Computed values

MoZn$_3$ [Pm$\bar{3}$m, No. 221], neutral molybdenum-on-zinc antisite defect, 32-atom cell, Zn-rich | DFT (r2SCAN) | formation enthalpy: 1.86 eV
Sc$_4$AsS$_3$ [I4/mmm, No. 139] | DFT (PBEsol) | incompressibility: 105 GPa
Cu$_2$ZnSiSe$_3$Te [Cm, No. 8], neutral copper-on-tellurium antisite defect, 32-atom cell | PBEsol+D3(BJ) (remark: doubtful) | net spin magnetization integrated over the cell: 0.129 μB | largest local magnetic moment (spin contribution): 0.015 μB
SrIr$_2$Si$_2$ [Fmmm, No. 69] | N12 | density of states within about 0.4 eV of the Fermi energy: 0.294 states/eV per atom